Calculated properties

r2SCAN meta-GGA predicts that the (101) surface of Ti4Co5Cu (space group P4/mmm) (8.7 Å film) (remark: doubtful) has an average distance from each atom to its closest neighbor of 2.429 Å, a film thickness (nucleus to nucleus) of 8.356 Å and a closest atom–atom distance of 2.344 Å.

HSE06 hybrid DFT predicts that V_O[0] in Ba₂MgPtO₆ (space group No. 225) (supercell of 30 atoms) has a density of electronic states g(E) within roughly 0.4 eV on either side of the Fermi level of 0.395 states/eV per atom.

r²SCAN+D3(BJ)-ATM predicts that P_Se (site 3 of 4) in AsSe₂ (space group No. 12) (1 of 24 replaced) has a substitution energy of 0.65 eV.

HSE06 hybrid DFT predicts that V_C[0] (site 2 of 2) in Y₆C₃Se₂ (space group No. 12) (33-atom host supercell, chemical potentials taken from the elemental phases) (remark: doubtful: it includes the strain energy of another functional's geometry) has an E_form of 1.28 eV.

r²SCAN+D3(BJ) predicts that silicon monophosphide (SiP) (space group No. 160) has a directionally averaged hole effective mass (harmonic mean) of 0.433 mₑ.

r2SCAN meta-GGA gives Ca₃Hg₂AsP₃ (space group No. 8) a density of electronic states g(E) within roughly 0.4 eV on either side of the Fermi level of 0.073 states/eV per atom and a ΔE_mix vs. C2/m Ca₃Hg₂As₄ and C2/m Ca₃Hg₂P₄ of 8.939 meV/atom.

HSE06 hybrid DFT gives Sr2NiH4 (space group I4/mmm) a unit-cell parameter a of 3.775 Å, a c-axis lattice parameter of 14.20 Å, a ρ of 3.907 g cm⁻³, an average distance from each atom to its closest neighbor of 2.035 Å and a mean Sr–neighbor distance (8 nearest neighbors) of 2.561 Å.

PET-OMAD-S (machine-learned potential) predicts that Mg9CdAu6 (space group P-6) (close pair) has a defect pairing energy (negative when pairing is favourable) of 0.075 eV.